Computed values

Q: What does PBEsol give for FInMoO4 (space group C2/m)?
A: The static dielectric constant is 6.2.

Task: estimate the AM05 result for chalcopyrite AgAlS2 (space group I-42d) (at a pressure of 1.5 GPa).
Answer: static dielectric constant 8.1

Q: What does r²SCAN give for Lu2O3 (space group Pnma)?
A: The static dielectric constant is 24.6.
As measured, Lu2O3 (Ia-3) has a static permittivity of 12.5 (polycrystal, 298 K).

Q: What does PBEsol give for Al2O3 (space group C2/m)?
A: The static dielectric constant is 25.7.
In the lab, Al2O3 (α, R-3c) shows a static permittivity of 9.9 (ceramic, at 1 GHz).

Q: What does PBEsol give for ScGa2AlN4 (space group P-42m)?
A: The static dielectric constant is 10.9.

Task: estimate the r²SCAN result for Ag2O2Pb (space group C2/c) (under biaxial strain of +1.2% in the (010) plane).
Answer: static dielectric constant 12.3

Q: What does PBEsol give for GeO4Sr2 (space group Ama2) (-3% biaxial (010) strain at constant perpendicular cell length)?
A: The static dielectric constant is 10.7.

Q: What does PBEsol give for AgB2CuS2Se2 (space group C2) (under biaxial strain of +1.6% in the (010) plane)?
A: The static dielectric constant is 10.9.

Q: What does PBEsol give for Li2CdSiS3Te (space group Cm)?
A: The static dielectric constant is 8.7.

Q: What does r²SCAN give for Ag2Cl6MgSn (space group R3)?
A: The static dielectric constant is 16.0.

Q: What does r²SCAN give for CsNa2RbSSe (space group Imm2)?
A: The static dielectric constant is 8.6.

Task: estimate the r²SCAN result for In2RbSe4Tl (space group P-6m2).
Answer: static dielectric constant 18.7

Task: estimate the r²SCAN result for C2N4Si (space group Pn-3m) (at a pressure of 4 GPa).
Answer: static dielectric constant 4.5

Q: What does r2SCAN+D3(BJ)-ATM give for KLaO2 (space group P63/mmc)?
A: The static dielectric constant is 16.9.

Q: What does r²SCAN give for Ga2Na2O2SSe (space group Pm) (under biaxial strain of -1% in the (001) plane)?
A: The static dielectric constant is 6.8.

Q: What does PBEsol give for SrO2 (space group Cmcm) (+2.25% uniaxial strain along [001])?
A: The static dielectric constant is 7.6.

Q: What does PBEsol give for CsK3Se2 (space group P-4m2)?
A: The static dielectric constant is 6.8.

Q: What does r²SCAN give for O6P2Pd (space group Pmna)?
A: The static dielectric constant is 4.8.

Q: What does PBEsol give for Ca3O4Sr (space group Pm-3m) (+3% biaxial (001) strain at constant perpendicular cell length)?
A: The static dielectric constant is 34.1.

Task: estimate the PBEsol result for Ba2O6SrW (space group Fm-3m) (in the unit cell of Ba2CaWO6).
Answer: static dielectric constant 88.9

Task: estimate the PBEsol result for AuBa2P (space group Fm-3m) (remark: doubtful).
Answer: static dielectric constant 38.9

Task: estimate the r²SCAN result for BrCaI3K2 (space group Cm).
Answer: static dielectric constant 8.1

Task: estimate the r²SCAN result for CsH4N2Rb (space group Pm) (under biaxial strain of -3% in the (001) plane).
Answer: static dielectric constant 14.0

Task: estimate the r²SCAN result for MgLaCuP2 (space group P3m1) (-2.4% biaxial strain in the (11-20) plane).
Answer: static dielectric constant 18.9

Q: What does r²SCAN give for HfO8TiZr2 (space group P-42m) (+1% biaxial (100) strain at constant perpendicular cell length)?
A: The static dielectric constant is 30.7.

Q: What does PBEsol give for LuInGa2N4 (space group P3m1) (remark: doubtful)?
A: The static dielectric constant is 12.1.

Task: estimate the r²SCAN result for BiCl6InRb2 (space group R3).
Answer: static dielectric constant 18.5

Q: What does PBEsol give for Ag3Se2TaTe2 (space group Cmm2)?
A: The static dielectric constant is 7.1.

Q: What does r2SCAN+D3(BJ) give for NaLi2BrI2 (space group I4/mmm)?
A: The static dielectric constant is 17.5.

Task: estimate the PBEsol result for La2Br4ICl (space group Amm2) (+3.6% shear strain between [010] and [100]).
Answer: static dielectric constant 8.8

Task: estimate the PBEsol result for BiI6InNa2 (space group R3).
Answer: static dielectric constant 15.1

Task: estimate the r²SCAN result for H4Lu4S2SeTe (space group C2/m).
Answer: static dielectric constant 17.2